First-principles data

formula, space group, method, result
double perovskite MoLa2LiO6, -, r2SCAN+U, stiffness coefficient c11 198 GPa; stiffness coefficient c12 70.5 GPa; stiffness coefficient c13 83.3 GPa; stiffness coefficient c22 118 GPa; stiffness coefficient c23 72.5 GPa; stiffness coefficient c33 178 GPa
silver scandium chromium oxide (AgScCr2O7), C2, r2SCAN+U, stiffness coefficient c11 137 GPa; stiffness coefficient c12 70.9 GPa; stiffness coefficient c13 78.4 GPa; stiffness coefficient c22 122 GPa; stiffness coefficient c23 88.7 GPa; stiffness coefficient c33 151 GPa
cesium samarium manganese selenide (CsSmMnSe3), Cmcm, r2SCAN+rVV10, stiffness coefficient c44 8.4 GPa; stiffness coefficient c55 24.0 GPa; stiffness coefficient c66 16.9 GPa
NaNbO7Se2, Cmc2_1, r2SCAN+rVV10, stiffness coefficient c44 45.8 GPa; stiffness coefficient c55 40.8 GPa; stiffness coefficient c66 28.2 GPa
AgYTeSe, P2_1, r2SCAN+rVV10, stiffness coefficient c11 73.8 GPa; stiffness coefficient c12 42.2 GPa; stiffness coefficient c13 42.5 GPa; stiffness coefficient c22 84.1 GPa; stiffness coefficient c23 40.9 GPa; stiffness coefficient c33 79.8 GPa
strontium zinc oxide, P3_121, r2SCAN, stiffness coefficient c11 152 GPa; stiffness coefficient c12 94.1 GPa; stiffness coefficient c13 74.4 GPa; stiffness coefficient c33 137 GPa; stiffness coefficient c44 35.0 GPa; stiffness coefficient c14 2.6 GPa
SrCo4O8, C2/m, r2SCAN+U, stiffness coefficient c44 27.9 GPa; stiffness coefficient c55 21.9 GPa; stiffness coefficient c66 93.9 GPa; stiffness coefficient c15 6.8 GPa; stiffness coefficient c25 -7.8 GPa; stiffness coefficient c35 -0.2 GPa
beta-cuprous aluminum tetrachloride, -, r2SCAN+rVV10, stiffness coefficient c11 31.7 GPa; stiffness coefficient c12 12.7 GPa; stiffness coefficient c13 7.6 GPa; stiffness coefficient c22 21.7 GPa; stiffness coefficient c23 8.0 GPa; stiffness coefficient c33 39.3 GPa
Sr3ZnGa, Cmcm, r2SCAN+rVV10, stiffness coefficient c11 53.5 GPa; stiffness coefficient c12 13.8 GPa; stiffness coefficient c13 8.8 GPa; stiffness coefficient c22 35.5 GPa; stiffness coefficient c23 13.6 GPa; stiffness coefficient c33 54.7 GPa
calcium bismuth oxide (Ca4Bi6O13), Amm2, r2SCAN, stiffness coefficient c44 32.7 GPa; stiffness coefficient c55 30.0 GPa; stiffness coefficient c66 14.4 GPa
HfAgZn11, C2/m, r2SCAN, stiffness coefficient c46 -0.9 GPa
lanthanum iron nickel silicide (LaFeNiSi2), I-4m2, r2SCAN, stiffness coefficient c11 212 GPa; stiffness coefficient c12 63.1 GPa; stiffness coefficient c13 76.9 GPa; stiffness coefficient c33 150 GPa; stiffness coefficient c44 87.0 GPa; stiffness coefficient c66 61.2 GPa